tetragonal Cd1 Cl4 O2 Tm2 in P-4m2
functional: r2SCAN+D4
density: 5.51 g/cm³
energy above competing phases: 81 meV/atom

triclinic Cu1 Mn2 Ni1 O6 in P1
functional: r2SCAN+U
density: 5.71 g/cm³
energy above competing phases: 17 meV/atom

hexagonal Ni1 Sn1 Th1 in P63mc
functional: r²SCAN
density: 9.71 g/cm³
energy above competing phases: 45 meV/atom
cohesive energy: 5.30 eV/atom

orthorhombic Ag1 Al1 K2 Sb2 in Ibam
functional: r²SCAN
density: 4.23 g/cm³
energy above competing phases: 0 meV/atom
cohesive energy: 2.68 eV/atom

AlSi2C4P in I-42m
functional: r²SCAN
density: 3.23 g/cm³
energy above competing phases: 118 meV/atom
cohesive energy: 6.06 eV/atom

hexagonal In1 Na1 Sn1 in P63mc
functional: r²SCAN
density: 5.29 g/cm³
cohesive energy: 2.53 eV/atom
states at Fermi level: 0.07 per eV per atom

trigonal Al1 Ge1 Mo1 in P3112
functional: r²SCAN
density: 7.23 g/cm³
energy above competing phases: -12 meV/atom
states at Fermi level: 0.66 per eV per atom

rhombohedral Bi4 S1 Te5 in R-3m
functional: r2SCAN+rVV10
density: 7.48 g/cm³
energy above competing phases: 3 meV/atom
cohesive energy: 2.88 eV/atom